First-principles data

[r²SCAN+rVV10] monoclinic (P21/c) Hf0.5Zr0.5O2 with Ca on 3.12% of the cation sites and compensating vacancies on 1.56% of the O sites, clamped to the polar phase's (001) plane at +1% biaxial strain, in its own lowest orientation, one quasi-random Zr16Hf15CaO63 cell (remark: not checked against measurements): one third of the trace of the static dielectric tensor at fixed strain = 19.0, static permittivity normal to the film at fixed strain, with its long axis along the film's normal and its twofold axis in the film's plane = 15.8, average ion-clamped dielectric constant ε∞ = 4.70, smallest principal component of the clamped static dielectric tensor = 15.5, second-largest principal static permittivity at constant strain = 20.6, maximum principal value of the clamped static dielectric tensor (constant strain) = 20.9
[RPBE//rev-vdW-DF2] B–N bond cleavage in adsorbed BN, leaving B* and N*, on RhAl(110) with mixed Al/Rh termination: activation energy from the adsorbed reactant = 1.83 eV
[r2SCAN meta-GGA] glassy In2O3, O atom (bonded to 3 In; 2.89 Å from the defect) at an O vacancy holding one H (charge +1; as H on metal; the missing O was bonded to 3 In; nearest metals In at 2.2 Å, In at 2.2 Å, In at 2.3 Å, In at 3.8 Å and In at 3.8 Å) (remark: not checked against measurements; a learned potential made the glass; without the cell's charged background, about 0.2 eV higher per unit of positive charge; with the core hole its sign may differ): ΔEB(O 1s, initial state) with respect to the pristine-film O average = -0.19 eV, O 1s BE shift (initial state only, same atom, defective minus pristine) = 0.21 eV
[r²SCAN ΔSCF] low-density non-crystalline InGaZnO4 (mass density 4.75 g/cm³), In atom (with a share of the trapped electrons; neighbours O at 2.13, 2.15, 2.25 and 2.33 Å; nearest metal In at 2.96 Å; 1.65 Å from the defect) at an O vacancy (charge 0; the missing O was bonded to 3 In; nearest metals In at 1.7 Å, In at 1.9 Å, In at 2.0 Å, Zn at 3.1 Å and Zn at 3.4 Å) (remark: not checked against measurements; a learned potential made the glass): In 3d core-level shift (CLS) from the mean In binding energy in the pristine film = -0.58 eV
[ωB97M(2) with measured sublimation enthalpies] reaction MoCp(CO)2(NO)(g) + 3 H2O(g) → Mo(s) + HCN(g) + 6 CO(g) + 5 H2(g) (remark: the same calculation in ωB97M-V missed its lab check): 298 K reaction enthalpy = 4.65 eV
[HSE06-D3//r²SCAN+rVV10] hexafluorobutadiene adsorbed on amorphous SiO2 with 4.1 Si-CH3 per nm², coverage 0.69 per nm², reacted: split into C5H3F5 (with CH3 from the surface, unbound) and F (on Si), 1 C-F bond opened and 1 C-C bond formed (remark: not checked against measurements; one small patch, and a learned potential made the glass; other products may be lower): energy change on reactive adsorption of the gas-phase molecule (negative if exothermic) = -3.18 eV
[optB88-vdW//rev-vdW-DF2] the reaction PH2* → PH* + H* on Si-terminated MnP-type RhSi(011) (axes b < a < c) (remark: not checked against measurements): ΔE of reaction with adsorbates at infinite separation = -0.21 eV
[rev-vdW-DF2//r²SCAN+rVV10] non-crystalline HfO2 with 6.7 surface OH groups per square nanometer, reaction OH* + tBuCOOH → O2CtBu* + H2O (tBuCOOH = pivalic acid), 1.19 nm² cell (remark: not checked against measurements; one patch of a glass that a learned potential made; other bonds change too): ΔE_rxn (separated reactants → adsorbed products) = -1.49 eV, ΔE_rxn (separated reactants → separated products) = -0.42 eV, desorption energy E_des of the gas-phase product = 1.06 eV
[binary-encounter-Bethe (BEB) theory on Hartree-Fock orbitals with an ωB97M-V threshold] gaseous CCl3I, name: trichloroiodomethane (remark: not checked against measurements): total electron-impact ionization cross section at 70 eV = 15.7 Å², total electron-impact ionization cross section at 100 eV = 14.9 Å², total electron-impact ionization cross section at 200 eV = 11.4 Å², total electron-impact ionization cross section at 500 eV = 6.47 Å², total electron-impact ionization cross section at 1000 eV = 3.87 Å²
[r²SCAN+rVV10] pristine Cu(111), bis(cyclopentadienyl)cobalt adsorbed, 0.88 nm² cell: molecular adsorption energy (negative if bound) = -1.14 eV
[r²SCAN+rVV10//rev-vdW-DF2] the reaction RuOF2* → RuF2* + O* on Ru(0001) (remark: this method puts whole depositions too far uphill; may be bound too weakly, as this method favours another spin): ΔE of reaction with adsorbates at infinite separation = -0.64 eV
[ωB97M-V/C-PCM//B3LYP-D4] Ge–Si bond cleavage in GeF3-SiH3 (a cluster model of SiGe) by HF in aqueous solution, 3 further explicit waters, etchant at 1 mol/L, an alternative to the lowest path found, associative path (remark: this method missed its lab check; ωB97M-V's barriers for Ge and SiGe are far above those from measured etch rates): largest free energy barrier at 25 °C measured from the reactants or any preceding minimum = 193.9 kJ/mol